{"compound": "Sc6Ag5Cu", "space_group": "Immm", "system": "neutral Ag vacancy (next to 6 Ag and 8 Sc), 24-atom cell", "method": "GAM", "density of states within about 0.4 eV of the Fermi level [states/eV per atom]": 1.300}